- Ag3CuAl4 (P4/mmm): HSE06 (remark: without LO-TO splitting) highest phonon wavenumber at q = 0 (without LO–TO splitting) 242 cm-1
- TaO2H (R3m): LDA (remark: without LO-TO splitting) highest phonon wavenumber at q = 0 (without LO–TO splitting) 2220 cm-1
- Zr2TiZn (P42/mmc): PET-MAD-S 1.6 (machine-learned potential) (remark: without LO-TO splitting) highest phonon wavenumber at q = 0 (without LO–TO splitting) 243 cm-1
- Cs2WOCl5 (I4mm): MACE-MPA-0 (machine-learned potential) (remark: without LO-TO splitting) highest phonon wavenumber at q = 0 (without LO–TO splitting) 858 cm-1
- HfZrS4 (C2/c): rev-vdW-DF2 (remark: without LO-TO splitting) highest phonon wavenumber at q = 0 (without LO–TO splitting) 329 cm-1
- M'-LuTaO4, +2.4% biaxial strain in the (100) plane, other dimensions held: PBEsol (remark: without LO-TO splitting) highest phonon wavenumber at q = 0 (without LO–TO splitting) 792 cm-1
- Ta3NbCo4Ge4 (P-43m): r²SCAN (remark: without LO-TO splitting) highest phonon wavenumber at q = 0 (without LO–TO splitting) 320 cm-1
- MgSn4SeTe4 (I4mm): PET-OMat-S (machine-learned potential) (remark: without LO-TO splitting) highest phonon wavenumber at q = 0 (without LO–TO splitting) 191 cm-1